Computed values

- AlTaHfC in P63mc: DFT (r2SCAN) logarithmic moment ω_log of the Eliashberg spectral function at the r2SCAN level 22.8 meV, electron–phonon coupling constant times mean square phonon energy in r2SCAN 336 meV²
- Y2CH in R-3m: r2SCAN, with independent particles k (film, λ = 365 nm) 1.75, thin-film refractive index (n) at λ = 365 nm 2.52
- Mo3Ta(010) surface in Immm: DFT (r2SCAN) surface energy γ 3.02 J/m2
- Sc2Ba3F12 in P4/mbm: DFT (r2SCAN) ΔHf -4.28 eV per atom
- NiNaIO6(0001) surface in P312, non-spin-polarized: r2SCAN+U surface energy γ 1.61 J/m2
- ZrDy2S5 in Pnma: r2SCAN+rVV10 ΔHf -2.23 eV per atom
- Sn2Zn2AsP3 in C2: hybrid DFT (HSE06) calculated min. direct gap 1.40 eV, calculated band gap with SOC 1.36 eV, mass density 4.75 g/cc, energy above the lowest-energy combination of other phases 3 meV per atom
- Ta4ZrN in I4/mmm: DFT (r2SCAN) atomic volume 16.4 Å3/atom